Simulation summary

BeHg6Te7 (R3) by HSE12 → calculated widest gap near the Fermi level 0.823 eV, calculated gap between filled and empty levels 0.823 eV
ordered Mg0.75Zn0.25O (P-43m), Cl incorporated on the O sublattice, 1/16 substitution by N12 → calculated widest gap near the Fermi level 2.925 eV, calculated gap between filled and empty levels 0.000 eV
MgZn5Se2Te4 (P3m1), neutral Se on the Te site (site 4 of 4), 36-atom host supercell by HSE06 hybrid DFT → calculated widest gap near the Fermi level 1.694 eV, calculated gap between filled and empty levels 1.694 eV
InGaAlAs3 (C2), neutral In on the Ga site (site 1 of 2), 36-atom host supercell by HSE06 hybrid DFT → calculated widest gap near the Fermi level 1.396 eV, calculated gap between filled and empty levels 1.396 eV
Ga2AlPAs2 (Imm2), Pb incorporated on the Ga sublattice (next to 2 As and 2 P), doped with 10% lead and biaxially strained by -1% in the (010) plane (tetragonal {100}) by DFT (PBEsol) → calculated widest gap near the Fermi level 0.650 eV, calculated gap between filled and empty levels 0.000 eV
ordered Hf0.5Ti0.5O2 (Pnc2) by HISS → calculated widest gap near the Fermi level 5.686 eV, calculated gap between filled and empty levels 5.686 eV; vs experiment: Hf0.5Ti0.5O2 (orthorhombic, Pbcn): optical gap = 3.42 eV (film, annealed, indirect allowed transition, XPS Hf:Ti 0.38:0.62, optical absorption)
Y3ScO6 (R-3), Mn incorporated on the Y sublattice, x_Mn = 8.33% by HSE06 hybrid DFT → calculated widest gap near the Fermi level 3.290 eV, calculated gap between filled and empty levels 3.290 eV, net spin moment of the cell 4 μB, largest spin moment on one atom 3.548 μB
Cd2SeTe (I-42d), Bi substituting for Te, 1 in 8 by DD-RSH-CAM (remark: doubtful) → calculated widest gap near the Fermi level 0.495 eV, net spin moment of the cell 1 μB
Fr2AsP2 (Fmmm) by r2SCAN+rVV10 → calculated widest gap near the Fermi level 0.845 eV, calculated gap between filled and empty levels 0.845 eV
K3NaZn2Sn2 (Pm), Cs substituting for K (site 3 of 3), 1 in 12 by HSE06 hybrid DFT → calculated widest gap near the Fermi level 0.526 eV, calculated gap between filled and empty levels 0.526 eV
CaSO4 (I41/a), neutral missing Ca atom, 24-atom host supercell by HSE06 hybrid DFT → calculated widest gap near the Fermi level 7.325 eV, calculated gap between filled and empty levels 0.099 eV, net spin moment of the cell 2 μB, largest spin moment on one atom 0.211 μB
Ba2CaSnSe4 (P2/m), Ag substituting for Sn, 1 in 4 by r2SCAN meta-GGA → calculated widest gap near the Fermi level 1.754 eV, calculated gap between filled and empty levels 0.000 eV
HfSnSSe3 (P3m1), neutral S on the Se site (site 1 of 6), 36-atom host supercell by rVV10 → calculated widest gap near the Fermi level 0.247 eV, calculated gap between filled and empty levels 0.247 eV
Cs2KRhF6 (Fm-3m), neutral missing Cs atom, 40-atom host supercell by r2SCAN meta-GGA → calculated widest gap near the Fermi level 2.644 eV, calculated gap between filled and empty levels 0.000 eV
CdZnGeO4 (Cm), N incorporated on the O sublattice (site 4 of 8), x_N = 12.5% by DFT (PBEsol) (remark: doubtful) → calculated widest gap near the Fermi level 0.381 eV
Sr2CaSbBr3 (P4/mmm) by DD-RSH-CAM → calculated widest gap near the Fermi level 2.897 eV, calculated gap between filled and empty levels 2.897 eV